Computed values

Compound  Case  Theory  Remark  Result
F⁻-mediated splitting of YCl₂(H₂O)-OY(OH)₂(H₂O) (Y₂O₃ model cluster) at its Y–O bond under aqueous conditions  3 additional explicit water molecules, 1 M etchant, alternative to the lowest pathway found, incoming group binds to the metal first  LC-ωPBE-D3(BJ)/SMD//B3LYP-D4  this method missed its lab check; the metal has fewer neighbors than in many solids, so may react far more easily than its film; the metal may hold too few waters; ωB97M-V's barriers on metals are below measured ones; forms with a further bridge, which can be much lower, were left out  Gibbs free energy of activation ΔG‡ at 25 °C for the greatest climb from the reactants or any previously reached minimum 54.0 kJ/mol
H₂O₂-induced oxidation in water of the Si–Ge linkage in a SiH₂(GeH₃)–GeH₃ cluster representing SiGe  reactants plus 6 explicit H2O, etchant conc. 1 M, multistep oxidative route  r²SCAN-D4/SMD//B3LYP-D4  this method missed its lab check; ωB97M-V's barriers for Ge and SiGe are far above those from measured etch rates  Gibbs free energy of activation ΔG‡ at 25 °C for the greatest climb from the reactants or any previously reached minimum 77.9 kJ/mol; common logarithm of the transition-state theory (TST) rate per bond per second in 1 molar etchant at 25 °C -0.9
the aqueous cleavage of the Mo-O bond of MoO2(OH)-OMoO2OH (a cluster model of MoO3) by F⁻  4 further explicit waters, etchant at 1 mol/L, a path on which the metal first binds the new group  ωB97M-V/C-PCM//B3LYP-D4  this method missed its lab check; the metal has fewer neighbors than in many solids, so may react far more easily than its film; the metal may hold too few waters; ωB97M-V's barriers on metals are below measured ones; forms with a further bridge, which can be much lower, were left out  Gibbs free energy of activation ΔG‡ at 25 °C for the greatest climb from the reactants or any previously reached minimum 48.6 kJ/mol; common logarithm of the transition-state theory (TST) rate per bond per second in 1 molar etchant at 25 °C 4.3
the aqueous cleavage of the Si-N bond of Si(CH3)(NH2)2-NHSiH3 (a cluster model of SiCN) by water (helped by NH3)  3 further explicit waters, etchant at 1 mol/L, associative path  LC-ωPBE-D3(BJ)/SMD//B3LYP-D4  this method missed its lab check; ωB97M-V's Si-N barriers are far below those from measured etch rates  Gibbs free energy of activation ΔG‡ at 25 °C for the greatest climb from the reactants or any previously reached minimum 77.0 kJ/mol; common logarithm of the transition-state theory (TST) rate per bond per second in 1 molar etchant at 25 °C -0.7
the aqueous oxidation of the Si-Ge bond of SiH3-GeH3 (a cluster model of SiGe) by H2O2 with HF  3 further explicit waters, etchant at 1 mol/L, its parts already together, multistep oxidation  ωB97M-V/C-PCM//B3LYP-D4  this method missed its lab check; ωB97M-V's barriers for Ge and SiGe are far above those from measured etch rates  Gibbs free energy of activation ΔG‡ at 25 °C for the greatest climb from the reactants or any previously reached minimum 138.8 kJ/mol; log10 of the reaction rate per bond in 1/s from the Eyring equation at 25 °C with the preassociated etchant complex at 1 M -11.5
aqueous cleavage of the Si-C bond of SiF₃-CH₂Cl (a cluster model of a low-k film, as made or after a plasma) by water  associative reaction in pure water with 3 more waters included explicitly  PBE0-D3(BJ)/SMD//B3LYP-D4  this method missed its lab check  Gibbs free energy of activation ΔG‡ at 25 °C for the greatest climb from the reactants or any previously reached minimum 134.6 kJ/mol; log10 of the Eyring rate constant per bond (s⁻¹) in pure water at 25 °C -10.8
the aqueous oxidation of the Si-H bond of Si(OSiH3)3-H (a cluster model of silicon's native oxide) by H2SO5  3 further explicit waters, etchant at 1 mol/L, its parts already together, multistep oxidation  ωB97M-V/C-PCM//B3LYP-D4  this method missed its lab check  Gibbs free energy of activation ΔG‡ at 25 °C for the greatest climb from the reactants or any previously reached minimum 135.1 kJ/mol; log10 of the reaction rate per bond in 1/s from the Eyring equation at 25 °C with the preassociated etchant complex at 1 M -10.9
NH₃-promoted Si–N hydrolysis of the silicon nitride model cluster Si(OH)₃-NHSi(OH)₃ in water  associative attack at 1 molar etchant, with 3 more water molecules included explicitly  r²SCAN-D4/SMD//B3LYP-D4  this method missed its lab check; ωB97M-V's Si-N barriers are far below those from measured etch rates  Gibbs free energy of activation ΔG‡ at 25 °C for the greatest climb from the reactants or any previously reached minimum 47.4 kJ/mol; common logarithm of the transition-state theory (TST) rate per bond per second in 1 molar etchant at 25 °C 4.5
hydrolytic cleavage of the tungsten–oxygen bond of the WO₃ model compound WO₂(OH)-OWO₂OH by H₃O⁺ in aqueous acid  explicit solvation by 4 extra waters, 1 molar etchant, hydrolytic mechanism  ωB97M-V/C-PCM//B3LYP-D4  this method missed its lab check; the vibrations don't confirm a saddle; the metal has fewer neighbors than in many solids, so may react far more easily than its film; the metal may hold too few waters; ωB97M-V's barriers on metals are below measured ones; forms with a further bridge, which can be much lower, were left out  Gibbs free energy of activation ΔG‡ at 25 °C for the greatest climb from the reactants or any previously reached minimum 50.8 kJ/mol; common logarithm of the transition-state theory (TST) rate per bond per second in 1 molar etchant at 25 °C 3.9
wet-etch hydrolysis of the Si-O bond of Si(CH₂OH)(OH)₂-OSiH₃ by water with H₃PO₄ as helper (cluster stand-in for a low-k film or silane monolayer)  extra explicit waters: 3, etchant: 1 M, mechanism: associative, path: alternative to the lowest found  LC-ωPBE-D3(BJ)/SMD//B3LYP-D4  this method missed its lab check; a structure keeps a stray imaginary mode  Gibbs free energy of activation ΔG‡ at 25 °C for the greatest climb from the reactants or any previously reached minimum 77.3 kJ/mol
aqueous cleavage of the Si-O bond of Si(OH)3-OH by OH⁻ with N(CH3)4⁺  3 extra explicit H2O, [preassociated etchant] = 1 M, associative mechanism  r²SCAN-D4/SMD//B3LYP-D4  this method missed its lab check  Gibbs free energy of activation ΔG‡ at 25 °C for the greatest climb from the reactants or any previously reached minimum 51.1 kJ/mol; log10 of the reaction rate per bond in 1/s from the Eyring equation at 25 °C with the preassociated etchant complex at 1 M 3.8
the aqueous cleavage of the Si-O bond of Si(CH3)2-O in the ring Si(CH3)2O(SiH2O) (a cluster model of a low-k organosilicate) by HF2⁻  3 further explicit waters, etchant at 1 mol/L, associative path  LC-ωPBE-D3(BJ)/SMD//B3LYP-D4  this method missed its lab check  Gibbs free energy of activation ΔG‡ at 25 °C for the greatest climb from the reactants or any previously reached minimum 40.1 kJ/mol; common logarithm of the transition-state theory (TST) rate per bond per second in 1 molar etchant at 25 °C 5.8
the aqueous cleavage of the Si-H bond of Si(SiH3)3-H (a cluster model of silicon) by OH⁻  1 further explicit water, etchant at 1 mol/L, an alternative to the lowest path found, associative path  LC-ωPBE-D3(BJ)/SMD//B3LYP-D4  this method missed its lab check; with so few waters the barrier may be far off  Gibbs free energy of activation ΔG‡ at 25 °C for the greatest climb from the reactants or any previously reached minimum 62.7 kJ/mol
aqueous oxidation of the Si-Si bond of SiH(OSiH3)2-SiH3 (a cluster model of silicon's native oxide) by H2SO5  1 mol dm⁻³ preassociated etchant, 3 further water molecules treated explicitly, oxidation in one elementary step  ωB97M-V/C-PCM//B3LYP-D4  this method missed its lab check  Gibbs free energy of activation ΔG‡ at 25 °C for the greatest climb from the reactants or any previously reached minimum 102.4 kJ/mol; log10 of the reaction rate per bond in 1/s from the Eyring equation at 25 °C with the preassociated etchant complex at 1 M -5.1
rupture of the W–N linkage of WO₂(OH)-NHWO₂OH, a molecular model of the oxidised tungsten nitride surface, by the F⁻ anion in aqueous medium  3 added explicit waters, c(etchant) = 1 mol/L, via initial addition of the new group to the metal  ωB97M-V/C-PCM//B3LYP-D4  this method missed its lab check; the metal has fewer neighbors than in many solids, so may react far more easily than its film; the metal may hold too few waters; ωB97M-V's barriers on metals are below measured ones; forms with a further bridge, which can be much lower, were left out  Gibbs free energy of activation ΔG‡ at 25 °C for the greatest climb from the reactants or any previously reached minimum 52.8 kJ/mol; common logarithm of the transition-state theory (TST) rate per bond per second in 1 molar etchant at 25 °C 3.5
Ti-O bond breaking by HF(aq) in TiO₂ modeled as a Ti(OH)₂F-OTi(OH)₃ cluster  3 additional explicit water molecules, 1 M etchant, alternative to the lowest pathway found, incoming group binds to the metal first  ωB97M-V/C-PCM//B3LYP-D4  this method missed its lab check; the metal has fewer neighbors than in many solids, so may react far more easily than its film; the metal may hold too few waters; ωB97M-V's barriers on metals are below measured ones; forms with a further bridge, which can be much lower, were left out  Gibbs free energy of activation ΔG‡ at 25 °C for the greatest climb from the reactants or any previously reached minimum 65.6 kJ/mol